Computed values

formula, space group, system, theory, remark, result
Hf3S2SeTe3, "Cm, no. 8", "neutral antisite Te on the S sublattice (TeS) (site 2 of 2), 27-atom host supercell, chemical potentials taken from the elemental phases", PET-OMAD-S (machine-learned potential), doubtful: it includes the strain energy of another functional's geometry, ΔE_f 1.07 eV
AgCu7, -, "(100) film, about 7 Å thick, with Ni for the outermost Ag", r2SCAN, -, work function 4.53 eV